- TiNiCu2, (001) film, about 10 Å thick ({001} on the underlying tetragonal axes): r²SCAN vacuum work function 4.73 eV
- Ta5Nb4Pd (P4/mmm): r2SCAN+SOC average DOS within approximately ±0.4 eV of the Fermi level 1.079 states/eV per atom
- BaLa2FeS5 (I4/mcm), Sb substituting for Fe, 1 in 4: r2SCAN+rVV10 (remark: doubtful: it includes the strain energy of another functional's geometry) substitution energy 2.79 eV
- Ca2Cu2PAs (P-6m2), neutral vacancy on the phosphorus sublattice (V_P), 24-atom host supercell: r2SCAN+D3(BJ) (remark: doubtful) average DOS within approximately ±0.4 eV of the Fermi level 0.242 states/eV per atom
- Sr3MgIn (Cmcm), (010) face, film thickness 11.0 Å: LDA (remark: doubtful: it includes the strain energy of another functional's geometry) specific surface energy 0.36 J m-2
- HfCoSi (P4/nmm), (100) face, film thickness 9.2 Å: LDA vacuum work function 3.98 eV
- Ni2Ge (P63/mmc), molybdenum dopant on a germanium site (Mo_Ge), 1/12 substitution: HSE average DOS within approximately ±0.4 eV of the Fermi level 0.381 states/eV per atom
- BaCF (C2/m), B substituting for C, 1 in 8: HSE computed max. energy gap near EF 2.386 eV, computed gap between the highest occupied and lowest unoccupied levels 2.386 eV, total spin moment per cell 1 μ_B, largest local magnetic moment (spin contribution) 0.183 μ_B